| Compound | Symmetry | System | Theory | Remark | Result |
|---|---|---|---|---|---|
| niobium disilicide | P6_222 | Cu at the Nb position | DFT-r2SCAN | not checked against measurements | formation energy relative to the most stable Cu site in the extreme Nb-rich limit, where a native defect has zero formation energy 4.38 eV; formation energy relative to the most stable Cu site in the extreme Si-rich limit, where a native defect has zero formation energy 0.00 eV; defect formation energy relative to the lowest-energy Cu site, with chemical potentials halfway between their extremes 0.98 eV |
| RuSi | Pm-3m | Cu on Si's site | DFT-r2SCAN | not checked against measurements | formation energy relative to the most stable Cu site in the extreme Ru-rich limit, where a native defect has zero formation energy 0.00 eV; formation energy relative to the most stable Cu site in the extreme Si-rich limit, where a native defect has zero formation energy 0.45 eV; defect formation energy relative to the lowest-energy Cu site, with chemical potentials halfway between their extremes 0.00 eV |
| ruthenium monoaluminide | Pm-3m | Cu at the Al position | RPBE | not checked against measurements | formation energy relative to the most stable Cu site in the extreme Ru-rich limit, where a native defect has zero formation energy 0.00 eV; formation energy relative to the most stable Cu site in the extreme Al-rich limit, where a native defect has zero formation energy 2.08 eV; defect formation energy relative to the lowest-energy Cu site, with chemical potentials halfway between their extremes 1.04 eV |
| Ni2Al3 | P-3m1 | Cu on Al's site, the 2d Al site | DFT-r2SCAN | not checked against measurements | formation energy relative to the most stable Cu site in the extreme Ni-rich limit, where a native defect has zero formation energy 0.75 eV; formation energy relative to the most stable Cu site in the extreme Al-rich limit, where a native defect has zero formation energy 2.26 eV; defect formation energy relative to the lowest-energy Cu site, with chemical potentials halfway between their extremes 1.44 eV |
| dinickel silicide | Pnma | Cu at the Ni position, the 4c Ni site whose nearest neighbor is Si at 2.32 Å | RPBE | not checked against measurements | formation energy relative to the most stable Cu site in the extreme Ni-rich limit, where a native defect has zero formation energy 0.93 eV; formation energy relative to the most stable Cu site in the extreme Si-rich limit, where a native defect has zero formation energy 0.00 eV; defect formation energy relative to the lowest-energy Cu site, with chemical potentials halfway between their extremes 0.00 eV |
| rhodium aluminide | Pm-3m | Cu at the Rh position | DFT-PBEsol | not checked against measurements | formation energy relative to the most stable Cu site in the extreme Rh-rich limit, where a native defect has zero formation energy 2.76 eV; formation energy relative to the most stable Cu site in the extreme Al-rich limit, where a native defect has zero formation energy 0.00 eV; defect formation energy relative to the lowest-energy Cu site, with chemical potentials halfway between their extremes 0.92 eV |
| titanium monosilicide | Pnma | Cu at the Si position | DFT-r2SCAN | not checked against measurements | formation energy relative to the most stable Cu site in the extreme Ti-rich limit, where a native defect has zero formation energy 0.00 eV; formation energy relative to the most stable Cu site in the extreme Si-rich limit, where a native defect has zero formation energy 2.44 eV; defect formation energy relative to the lowest-energy Cu site, with chemical potentials halfway between their extremes 0.00 eV |
| cobalt disilicide | Fm-3m | Cu at the Si position | RPBE | not checked against measurements | formation energy relative to the most stable Cu site in the extreme Co-rich limit, where a native defect has zero formation energy 0.54 eV; formation energy relative to the most stable Cu site in the extreme Si-rich limit, where a native defect has zero formation energy 1.90 eV; defect formation energy relative to the lowest-energy Cu site, with chemical potentials halfway between their extremes 1.22 eV |
| NiSi2 | Fm-3m | Cu on Ni's site | DFT-PBEsol | not checked against measurements; the real crystal may never be dilute in its defects | formation energy relative to the most stable Cu site in the extreme Ni-rich limit, where a native defect has zero formation energy 1.49 eV; formation energy relative to the most stable Cu site in the extreme Si-rich limit, where a native defect has zero formation energy 0.00 eV; defect formation energy relative to the lowest-energy Cu site, with chemical potentials halfway between their extremes 0.43 eV |
| Mo3Al | Pm-3n | Cu on Mo's site | DFT-PBEsol | not checked against measurements | formation energy relative to the most stable Cu site in the extreme Mo-rich limit, where a native defect has zero formation energy 2.30 eV; formation energy relative to the most stable Cu site in the extreme Al-rich limit, where a native defect has zero formation energy 0.00 eV; defect formation energy relative to the lowest-energy Cu site, with chemical potentials halfway between their extremes 0.94 eV |
| Al3Sc | Pm-3m | Cu on Al's site | RPBE | not checked against measurements | formation energy relative to the most stable Cu site in the extreme Al-rich limit, where a native defect has zero formation energy 0.00 eV; formation energy relative to the most stable Cu site in the extreme Sc-rich limit, where a native defect has zero formation energy 0.00 eV; defect formation energy relative to the lowest-energy Cu site, with chemical potentials halfway between their extremes 0.00 eV |
| nickel monoaluminide | Pm-3m | Cu at the Al position | DFT-PBEsol | not checked against measurements | formation energy relative to the most stable Cu site in the extreme Ni-rich limit, where a native defect has zero formation energy 0.00 eV; formation energy relative to the most stable Cu site in the extreme Al-rich limit, where a native defect has zero formation energy 1.24 eV; defect formation energy relative to the lowest-energy Cu site, with chemical potentials halfway between their extremes 0.24 eV |
| zirconium disilicide | Cmcm | Cu at the Si position, the 4c Si site whose nearest neighbor is Si at 2.60 Å | DFT-PBEsol | not checked against measurements | formation energy relative to the most stable Cu site in the extreme Zr-rich limit, where a native defect has zero formation energy 0.00 eV; formation energy relative to the most stable Cu site in the extreme Si-rich limit, where a native defect has zero formation energy 0.80 eV; defect formation energy relative to the lowest-energy Cu site, with chemical potentials halfway between their extremes 0.00 eV |